DFT results

* monoclinic Mn₅Rb₂O₈ in #5: r2SCAN D_calc 4.05 g/cc, cohesive energy Ec 4.66 eV per atom
* rhombohedral LiNaGeF₆ in #146: r2SCANh formation energy -2.95 eV per atom
* orthorhombic MnCo₂S₆ in #58: PBE shear modulus μ 92 GPa, Young's modulus 225 GPa
* tetragonal Gd₂EuSe₄ in #122: PBE D_calc 7.40 g/cc, signed distance to the hull of all other phases (positive above) 6 meV per atom, cohesive energy Ec 4.77 eV per atom
* rhombohedral Au₃Sr₂P₂I in #166: PBE theoretical bandgap 0.31 eV
* orthorhombic ReW₃B₄ in #25: r2SCAN theoretical bandgap 0.00 eV
* NaAuBr2 in R-3m: PBE formation energy -0.83 eV per atom
* rhombohedral ordered Mg₀.₅Zn₀.₅Te in #160: HSEsol cell volume per atom 30.4 A^3/atom
* tetragonal FeK₃BrF₅ in #83: r2SCAN+U D_calc 2.95 g/cc, signed distance to the hull of all other phases (positive above) 169 meV per atom
* monoclinic TcOCl₂·2H₂O in #12: r2SCAN+rVV10 cell volume per atom 12.5 A^3/atom
* orthorhombic TcMnAc₂O₆ in #51: r2SCAN D_calc 8.69 g/cc, signed distance to the hull of all other phases (positive above) 31 meV per atom, cohesive energy Ec 6.16 eV per atom
* orthorhombic LiK₂Sb in #63: an optimally tuned hybrid with spin-orbit coupling theoretical bandgap 1.91 eV